| Formula | Symmetry | Case | Functional | Remark | Result |
|---|---|---|---|---|---|
| Pt(MeCp)Me3 adsorbed on bare W(110) | - | coverage 0.88 per nm², intact | rev-vdW-DF2 | partly dissociated, with a bond stretched by over 18%; at best metastable, as a reacted form is lower in r2SCAN+rVV10 | shortest bond length between an C atom of the adsorbate and an W atom of the surface 2.20 angstrom |
| an extra Cu atom in amorphous SiO2 | - | mean over cells' lowest sites | DD-PBE0 on r²SCAN geometries | not checked against measurements; a learned potential made the glass | double donor level (2+/+) above E_v 3.26 eV; transition level (+/-) above E_v 7.43 eV |
| monoclinic ZrO2 | P21/c | Cl on O's site next to a vacancy of O, in its lowest form at each charge | DD-r²SCAN | the supercell may bias an open shell's anisotropy; not checked against measurements | ∂E^f/∂ε_biax, (001) plane, tensile ε > 0, q = +2, E_F = VBM -153 meV/%; strain derivative of the defect formation energy under uniaxial tension along [100], charge state +2, Fermi level at the VBM 46 meV/% |
| gas-phase conversion of SnCl4 to Sn(SiH3)Cl3 via silylation by SiH4 with release of HCl | - | - | transition-state theory with Eckart tunneling on CCSD(T)//ωB97X-D3(BJ) | not checked against measurements; its basis overbinds saddles with such heavy atoms, so the barrier is probably too low | log10 rate constant (cm3 molecule-1 s-1, 100 °C, high-P limit) -41.1; log10 rate constant (cm3 molecule-1 s-1, 200 °C, high-P limit) -35.0; log10 rate constant (cm3 molecule-1 s-1, 300 °C, high-P limit) -31.0; log10 rate constant (cm3 molecule-1 s-1, 400 °C, high-P limit) -28.1 |
| gaseous GeMe3(acac) | - | name: (acetylacetonato)trimethylgermane | r²SCAN-D4//ωB97X-D3(BJ) | not checked against measurements | IE_v 8.18 eV; adiabatic ionisation energy (cation relaxes to weakly associated fragments) 7.24 eV |
| gaseous difluoromethane (CH2F2) | - | F atom (bonded to C; one of 2 alike), isolated molecule | HSE06 ΔSCF on r²SCAN+rVV10 geometries | - | F 1s core-electron binding energy (CEBE) relative to vacuum after calibration to a single measured line 693.70 eV; F 1s XPS chemical shift referenced to the F atom bonded to H in the free HF molecule -0.61 eV |
| wurtzite AlN with Zn on 16.7% of the cation sites and Hf on 16.7% of the cation sites | - | (0001) film at 0% biaxial strain, one quasi-random Al32Zn8Hf8N48 cell | r²SCAN+rVV10 | not checked against measurements | clamped static relative permittivity perpendicular to the c axis 9.48; c-axis static dielectric constant, strain-clamped 12.91 |
| hydrogen atom bound to the bare copper(100) surface | - | coverage 0.99 per nm² | RPBE | - | shortest bond length between an H atom of the adsorbate and an Cu atom of the surface 1.91 angstrom |
| tetragonal PbTiO3 | P4mm | As on Ti's site | r²SCAN with HSE06 band edges | the host's gap is unsure; this method missed its lab check | transition level (+/-) above E_v 1.88 eV; transition level (+/-) below E_c 1.17 eV |
| the aqueous reaction H2O + Si(OH)3(C(SiH3)3) → Si(OH)4 + SiH3(CH(SiH3)2) | - | undissociated molecules at 1 mol/L in pure water, no explicit solvent | LC-ωPBE-D3(BJ)/SMD//B3LYP-D4 | checked against only a few measurements | change in Gibbs energy on reaction at 25 °C -76.3 kJ/mol |
| rutile (TiO2) | - | Fe dopant on a Ti site (Fe_Ti), charge +2, spin 2, about Cs symmetry, nucleus: O with 1 Fe at 1.76 Å and 2 Ti at 2.08 to 2.18 Å, 1.76 Å from the atom with the most spin, mean of 2 alike | DFT-HSE06 | - | ¹⁷O HFC principal value A_ii (lowest in magnitude) -3.76 MHz; ¹⁷O A-tensor eigenvalue of intermediate magnitude 9.48 MHz; ¹⁷O A-tensor eigenvalue of largest magnitude -30.1 MHz; core correction A_1c to the ¹⁷O Fermi-contact hyperfine coupling 8.94 MHz |
| clean (010)-oriented NiSi surface (Pnma convention, b shorter than a and c) | - | C atom (in CH3; bonded to 3 H, and to Si of the surface; one of 2 alike) of reacted InMe3 (split into CH3In (on Ni and Si) and 2 × CH3 (on Si)), coverage 0.89 per nm² | RPBE ΔSCF on r²SCAN+rVV10 geometries | its lab check passed, but had no case like this; the thin slab distorts; the surface is metastable, as it has a lower form; other products may be lower | C 1s binding energy (referenced to the Fermi level, calibrated to one measured line) 283.64 eV |
| anatase-type TiO2 containing 1 oxygen vacancy and 1 Ti-site Zn for every 8 formula units | - | lowest arrangement found, stress-free, space group Cm, the ideal anatase cell's axes a ≤ b | DFT (LDA) | not checked against measurements; an anion lies between two sites, so this means little; the cell is polar, so this may be a frozen ferroelectric's response; includes local shifts around the defects | point-charge polarization with formal ionic charges 7.1 μC/cm² |
| SiH3 adlayer on the Si-terminated (10-11) surface of hexagonal MoSi2 | - | 1.07 nm² cell | r²SCAN+rVV10//rev-vdW-DF2 | not checked against measurements; at best metastable in rev-vdW-DF2 | average formation energy per adsorbate at a coverage of 4.7 nm⁻², relative to gas-phase SiH4 and H2 -0.60 eV; average formation energy per adsorbate at a coverage of 5.6 nm⁻², relative to gas-phase SiH4 and H2 -0.54 eV; average formation energy per adsorbate at a coverage of 6.6 nm⁻², relative to gas-phase SiH4 and H2 -0.44 eV |
| bare (0001) surface of α-Al2O3 | - | N atom (bonded to 2 C and Zr, and to Al of the surface; one of 3 alike) of intact adsorbed Zr(NMe2)4, coverage 0.73 per nm² | r²SCAN on r²SCAN+rVV10 geometries | - | Bader atomic charge q(N) in the electronic ground state -1.42 e; final-state partial charge on N from Bader analysis, including the charge of the core hole -1.29 e; increase in the adsorbate's Bader electron population with the core hole (an overestimate of the charge transfer) 0.15; range (max − min) of N 1s shifts over like atoms in the initial-state approximation 0.08 eV |
| Mg-substituted polar orthorhombic HfO2 with Mg on 6.25% of cation sites and 3.12% of the O sites vacant to compensate it | - | stress-free, one quasi-random Hf30Mg2O62 cell, single domain, axis 1 the long one and 3 along the polarization as counted from fluorite | DFT (LDA) | not checked against measurements | stiffness coefficient C44 79 GPa; stiffness coefficient C55 86 GPa; stiffness coefficient C66 113 GPa |
| amorphous phase of InGaZnO4 (3 K/ps quench) | - | O atom (bonded to 3 In; 3.36 Å from the defect) at interstitial H (charge -1; as H on metal; nearest metals Ga at 1.7 Å, Zn at 1.8 Å, Ga at 2.5 Å, In at 2.9 Å and In at 3.2 Å) | DFT-r2SCAN | such values missed their lab check; a learned potential made the glass; usually not the lowest form at this charge | ¹⁷O C_Q 3.59 MHz; EFG asymmetry parameter η 0.56 |
| amorphous Si3N4 with 4.3 NH2 and 4.3 NH per nm² | - | methoxo(methyl)bis(methylcyclopentadienyl)hafnium adsorbed on a full inhibitor layer of butanal (bound by butanal → C4H8O*; 0.9 per nm²), 1.16 nm² cell | transition-state theory on rev-vdW-DF2//r²SCAN+rVV10 | not checked against measurements; one patch of a glass that a learned potential made; the slab has a lower form; with estimated vibrations | activation energy for molecular desorption from the Arrhenius equation at 250 °C 0.87 eV; decadic logarithm of the molecular desorption rate constant in s⁻¹ at 150 °C 8.3; decadic logarithm of the molecular desorption rate constant in s⁻¹ at 250 °C 10.4; decadic logarithm of the molecular desorption rate constant in s⁻¹ at 350 °C 11.7 |
| non-defect Ga-O bond near the interface of a-InGa3Zn2O8 covered by a-Al2O3 | - | 0.9 Å into the amorphous InGa3Zn2O8 from interface 2, total charge 0, reaction: Ga-O + H2O → Ga-OH + H-O | RPBE | one path at one site in one model; the reactants have a lower arrangement; not checked against measurements | IS energy referenced to the separated reactants, neutral site and gas-phase H2O 1.67 eV |
| Si-I | - | Ge interstitial defect (Ge_i), charge +1, spin 1/2, about C3v symmetry, nucleus: Si with 4 Si at 2.35 to 2.36 Å, 4.51 Å from the atom with the most spin, mean of 3 alike | DFT-HSE06 | this charge is never the stable one; probably depends on the cell's size; the isotropic part lacks core polarization | ²⁹Si a_iso -60.5 MHz; b(²⁹Si) (A∥ = a + 2b) -1.47 MHz |
| Se vacancy filled by CO in a freestanding 2H-WSe2 monolayer | - | - | DFT-HSE06 | a lower bound, as the guest's own compounds aren't counted; not checked against measurements | neutral formation energy, W-rich, with C from graphite and O from O2 gas 0.26 eV; neutral formation energy, Se-rich, with C from graphite and O from O2 gas 1.23 eV |
| Ni2Si | No. 62 | migration of the H interstitial, at the highest saddle for diffusion along [010], H next to 2 Ni and 1 Si | DFT-r2SCAN | rough, from a coarse k-mesh | Ω_rel 3.8 Å3 |
| clean TiSi2(001) with the C54 structure | - | reaction Hf(NMe2)4 → Hf(NMe2)3* + NMe2* (Hf(NMe2)4 = tetrakis(dimethylamido)hafnium) at a full inhibitor layer of butanal (bound by butanal → C4H7O* + H*; 3.8 per nm²), less one molecule per cell,, 1.57 nm² cell, gas at 10 Pa | transition-state theory on r²SCAN+rVV10 | not checked against measurements; from a constrained structure, not a true saddle; the inhibitors move aside, over an unknown barrier; the slab has a lower form; with estimated vibrations | log10 of the prefactor of the reaction from the adsorbed state in s⁻¹ at 250 °C 8.1; log k (base 10, k in s⁻¹) for the surface reaction from the adsorbed state at 250 °C -11.9 |
| HF attack on a Si(OH)3-OSi(OSiH3)3 cluster representing SiO2 with Si–O bond rupture in aqueous medium | - | 3 further explicit waters, etchant at 1 mol/L, associative path | ωB97M-V/SMD//B3LYP-D4 | this method missed its lab check | ΔE‡_elec(gas) contribution to ΔG‡ (25 °C) 5.1 kJ/mol; implicit solvation contribution to the free energy barrier at 25 °C -11.3 kJ/mol; ZPE part of the Gibbs barrier (25 °C) 10.5 kJ/mol; finite-temperature enthalpy correction to the Gibbs free energy barrier (without ZPVE) at 25 °C -2.8 kJ/mol; contribution of the entropy of activation to ΔG‡ at 25 °C (−TΔS‡) 58.0 kJ/mol |
| the gas-phase reaction WCl5 + SiH(OSiH3)3 → WHCl4 + SiCl(OSiH3)3 | - | second reactant: a molecular model of a hydride; surface modeled: silica | PBE0-D3(BJ)//ωB97X-D3(BJ) | not checked against measurements; strong spin-orbit coupling is left out | ΔH_rxn at 298 K -19.4 kJ/mol |
| the gas-phase ion-pair formation e⁻ + SiHBr2I → SiHBr2⁺ + I⁻ + e⁻ | - | - | PBE0-D3(BJ)//ωB97X-D3(BJ) | not checked against measurements | reaction threshold energy from thermochemistry at 0 K 7.78 eV |
| clean (100)-oriented TiN surface | - | reaction MoCl5 → MoCl4* + Cl* at a full inhibitor layer of butyltrihydroxysilane (bound by Si(nBu)(OH)3 → SiC4H11O3* + ½ H2; 5.6 per nm²), less one molecule per cell,, 1.78 nm² cell | r²SCAN+rVV10 | not checked against measurements; a product has no bond to the surface, and might desorb | ΔE, separated reactants → adsorbed products -2.43 eV |
| pre-reactive complex in the gas-phase insertion reaction of Al(CH3)2Cl with SiF2 to give Al(SiF2CH3)(CH3)Cl | - | singlet | ωB97X-D3(BJ) | - | Al–C distance (bond broken in the reaction) 1.94 angstrom; Mayer bond order of the reaction's scissile Al–C bond 1.11; distance between the Al and Si atoms that become bonded in the reaction 3.05 angstrom; MBO of the Al–Si bond that forms in the reaction 0.05; distance between the Si and C atoms that become bonded in the reaction 4.15 angstrom; MBO of the Si–C bond that forms in the reaction 0.00 |
| Si4O5N2/Si(001) interface with a nearby oxygen vacancy | - | 0.3 Å into the amorphous Si4O5N2 from interface 1, total charge 0, reaction: Si-Si + HCl → Si-Cl + H-Si | RPBE + transition-state theory with a kT/h prefactor | one path at one site in one model; not checked against measurements | log10 of the ZPE-corrected forward rate constant in s⁻¹ at 125 °C -10.4; log10 of the ZPE-corrected forward rate constant in s⁻¹ at 400 °C -0.6; log10 of the reverse-reaction rate per second with zero-point vibrational energy correction, 125 °C -4.1; log10 of the reverse-reaction rate per second with zero-point vibrational energy correction, 400 °C 3.1 |
| wurtzite AlN with 16.7% B and 16.7% Lu on the cation sublattice | - | stress-free, one quasi-random Al32B8Lu8N48 cell | DFT (LDA) | the same calculation in r2SCAN+rVV10 missed its lab check | ordinary component of the high-frequency dielectric tensor, E ⊥ c 5.29; electronic contribution-only relative permittivity ε_∞,33, 3 ∥ c 5.39 |
| CsCl-type LiAg | Pm-3m | - | PBEsol + Boltzmann transport | the same calculation in r2SCAN missed its lab check | electron mean free path λ at 295 K, from the ρλ product and the phonon-limited resistivity 13.1 nm; λ_e (current-weighted, T = 295 K) 14.7 nm |
| the gas-phase reaction Nb(NtBu)(NEt2)3 + H2O → Nb(NtBu)(NEt2)2(OH) + HNEt2 | - | - | ωB97M(2)//PBE0-D3(BJ) | not checked against measurements; the reactants first form a complex; the barrier from the reactants' complex may be much higher | H_TS − ΣH(separated reactants) at 298 K, one step -8.7 kJ/mol |